1. Ag9InSn2 in P-6m2: PET-OMat-S (machine-learned potential) heat of formation 0.05 eV/atom
2. Ge6SiC in P3m1, No. 156: r²SCAN heat of formation 0.33 eV/atom
3. Cd3Be2Se4Te in R3m, No. 160: GGA-PBEsol heat of formation -0.46 eV/atom
4. Ca2FeMoO6 in Fm-3m, No. 225: mBEEF heat of formation -2.50 eV/atom